Crystal  Space group  Method  Remark  Excess enthalpy over a mechanical mixture of Fm$\bar{3}$m InN and Fm$\bar{3}$m AlN [meV atom⁻¹]
AlInN2  P4/mmm  PBEsol+D3(BJ)  doubtful: it includes the strain energy of another functional's geometry  279.8